Calculated properties

When NiO<sub>4</sub>Te in #74 is calculated with r2SCAN+U, the O 2p orbital occupancy per atom is 5.0 and the normalized first moment of the occupied O 2p projected density of states about the VBM is -3.29 eV.
When C<sub>23</sub>H<sub>29</sub>O<sub>4</sub>P in #1 is calculated with r2SCAN+rVV10, the B<sub>0</sub> is 10 GPa.
We ran r²SCAN on SrZn2Si2 in I4/mmm and found that its modulus of rigidity (G) is 48.0 GPa, its modulus of elasticity in tension is 118 GPa, its ν is 0.23, its calculated density is 4.80 g/cm3, its bulk modulus B is 71.8 GPa and its elastic anisotropy index Aᵁ is 0.05.
We ran r²SCAN on NSbZr<sub>3</sub> in #63 and found that its shortest Zr–N bond length is 2.27 Å and its shortest Zr–Sb bond length is 2.92 Å.